Simulation summary

Within hybrid DFT (HSE06), Va_O–Mg_Hf in monoclinic hafnium(IV) oxide (on the O site with 4 Hf neighbours at a mean 2.20 Å, net spin 1 μB at charge -1 and 0 μB at charge -2, in a metastable form at charge -1) (remark: such barriers missed their lab check, and real ones can be far lower) is found to have a classical capture barrier from the configuration-coordinate curves (electron capture at charge -1) of 0.04 eV and a Marcus capture barrier (electron capture at charge -1) of 0.04 eV.